First-principles data

Crystal  Theory  Remark  Result
cubic Au(111)/trigonal La2O2Se(01-11) junction  r2SCAN+rVV10  this method failed a lab check: work of separation  interface separation energy 0.913 J m-2
Pmc21 AlInN2(100) [wurtzite (11-20)] on P31c Ge3N4(10-10)  r2SCAN+rVV10  -  interface separation energy 2.72 J m-2; minimum atom–atom distance between film and substrate 1.75 Å; potential step due to the interface dipole -0.296 eV